ceria (CeO₂), Ga atom occupying a Ce lattice site (Ga_Ce) / HSE / nearest-neighbor Ga-O distance (charge state +3) 1.90 angstrom / displacement of Ga from the lattice site in charge state +3 0.94 angstrom / nearest-neighbor Ga-O distance (charge state +2) 1.91 angstrom / displacement of Ga from the lattice site in charge state +2 0.86 angstrom / nearest-neighbor Ga-O distance (charge state +1) 1.94 angstrom / displacement of Ga from the lattice site in charge state +1 0.71 angstrom
magnesium aluminate spinel, Ga atom occupying an Al lattice site (Ga_Al) / HSE (remark: this charge state isn't settled) / nearest-neighbor Ga-O distance (charge state 0) 1.97 angstrom / displacement of Ga from the lattice site in charge state 0 0.00 angstrom / nearest-neighbor Ga-O distance (charge state -2) 2.21 angstrom / displacement of Ga from the lattice site in charge state -2 0.31 angstrom
ferroelectric lithium tantalate, Ga atom occupying a Ta lattice site (Ga_Ta) / r²SCAN / nearest-neighbor Ga-O distance (charge state +4) 1.79 angstrom / displacement of Ga from the lattice site in charge state +4 1.49 angstrom / nearest-neighbor Ga-O distance (charge state +3) 1.79 angstrom / displacement of Ga from the lattice site in charge state +3 1.47 angstrom / nearest-neighbor Ga-O distance (charge state -2) 1.94 angstrom / displacement of Ga from the lattice site in charge state -2 0.01 angstrom